Task: estimate the GGA-PBEsol result for La₂PI₂ in P3̄m1 (r²SCAN geometry) (remark: without dispersion, so weakly bound layers or chains may lie too far apart).
Answer: ballistic conductance per area (across the (0001) plane) 0.0296 ×10¹⁵ S/m², ballistic conductance per area (across the (10-10) plane) 0.249 ×10¹⁵ S/m², ballistic conductance per area (across the (11-20) plane) 0.252 ×10¹⁵ S/m² and ballistic conductance per area (across the (10-11) plane) 0.236 ×10¹⁵ S/m²

Task: estimate the r²SCAN result for Pd2Zn in Pnma (r2SCAN structure, axes b < a < c).
Answer: ballistic conductance per area (across the (111) plane) 0.435 ×10¹⁵ S/m²

Q: What does LAK give for AuTe₂Cl in Cmcm (after r2SCAN structural relaxation, unit cell with a < c < b) (remark: without dispersion, so weakly bound layers or chains may lie too far apart; its Fermi surface is small, so slight doping could change this greatly)?
A: The ballistic conductance per area (across the (111) plane) is 0.0351 ×10¹⁵ S/m².

Q: What does LAK give for theta-copper dialuminide (r²SCAN geometry)?
A: The ballistic conductance per area (across the (001) plane) is 1.07 ×10¹⁵ S/m², the ballistic conductance per area (across the (100) plane) is 0.914 ×10¹⁵ S/m², the ballistic conductance per area (across the (110) plane) is 0.880 ×10¹⁵ S/m², the ballistic conductance per area (across the (101) plane) is 0.956 ×10¹⁵ S/m² and the ballistic conductance per area (across the (111) plane) is 0.950 ×10¹⁵ S/m².

Q: What does r²SCAN give for Y5Si3C in P63/mcm (r2SCAN structure)?
A: The ballistic conductance per area (across the (0001) plane) is 0.385 ×10¹⁵ S/m², the ballistic conductance per area (across the (10-10) plane) is 0.148 ×10¹⁵ S/m², the ballistic conductance per area (across the (11-20) plane) is 0.147 ×10¹⁵ S/m² and the ballistic conductance per area (across the (10-11) plane) is 0.310 ×10¹⁵ S/m².

Q: What does HSE give for hafnium iridium boride (HfIr₃B₄) in P6₃/m (r²SCAN geometry)?
A: The ballistic conductance per area (across the (0001) plane) is 0.493 ×10¹⁵ S/m², the ballistic conductance per area (across the (10-10) plane) is 0.280 ×10¹⁵ S/m², the ballistic conductance per area (across the (11-20) plane) is 0.278 ×10¹⁵ S/m² and the ballistic conductance per area (across the (10-11) plane) is 0.457 ×10¹⁵ S/m².

Task: estimate the r²SCAN result for AlTi₂N MAX phase (remark: not checked against measurements).
Answer: ballistic conductance per area (across the (0001) plane) 0.477 ×10¹⁵ S/m², ballistic conductance per area (across the (10-10) plane) 0.524 ×10¹⁵ S/m², ballistic conductance per area (across the (11-20) plane) 0.526 ×10¹⁵ S/m², ballistic conductance per area (across the (10-11) plane) 0.538 ×10¹⁵ S/m² and ballistic conductance per area (mean over all planes) 0.544 ×10¹⁵ S/m²

Q: What does GGA-PBEsol give for tungsten cobalt phosphide (WCoP) in Pnma (at the r2SCAN equilibrium geometry, lattice constants ordered b < a < c)?
A: The ballistic conductance per area (across the (001) plane) is 0.367 ×10¹⁵ S/m², the ballistic conductance per area (across the (100) plane) is 0.224 ×10¹⁵ S/m², the ballistic conductance per area (across the (010) plane) is 0.456 ×10¹⁵ S/m², the ballistic conductance per area (across the (110) plane) is 0.396 ×10¹⁵ S/m², the ballistic conductance per area (across the (101) plane) is 0.313 ×10¹⁵ S/m² and the ballistic conductance per area (across the (011) plane) is 0.432 ×10¹⁵ S/m².

Q: What does r2SCAN+SOC give for the Rb-Au compound Rb₂Au₃ in Immm (r2SCAN-optimized geometry with lattice parameters a < b < c)?
A: The ballistic conductance per area (across the (001) plane) is 0.0968 ×10¹⁵ S/m², the ballistic conductance per area (across the (100) plane) is 0.252 ×10¹⁵ S/m², the ballistic conductance per area (across the (010) plane) is 0.266 ×10¹⁵ S/m², the ballistic conductance per area (across the (110) plane) is 0.303 ×10¹⁵ S/m², the ballistic conductance per area (across the (101) plane) is 0.242 ×10¹⁵ S/m² and the ballistic conductance per area (across the (011) plane) is 0.249 ×10¹⁵ S/m².

Q: What does HSE give for tantalum dihydride in Fm3̄m (r²SCAN geometry)?
A: The ballistic conductance per area (across the (001) plane) is 1.03 ×10¹⁵ S/m², the ballistic conductance per area (across the (110) plane) is 0.993 ×10¹⁵ S/m² and the ballistic conductance per area (across the (111) plane) is 0.999 ×10¹⁵ S/m².

Task: estimate the r²SCAN result for the Sr-Ag compound SrAg in Pnma (structure optimized with r2SCAN, axes chosen so that a > c > b).
Answer: ballistic conductance per area (across the (111) plane) 0.345 ×10¹⁵ S/m²

Q: What does r²SCAN give for cesium-I (r²SCAN geometry)?
A: The ballistic conductance per area (across the (001) plane) is 0.242 ×10¹⁵ S/m², the ballistic conductance per area (across the (110) plane) is 0.236 ×10¹⁵ S/m² and the ballistic conductance per area (across the (111) plane) is 0.242 ×10¹⁵ S/m².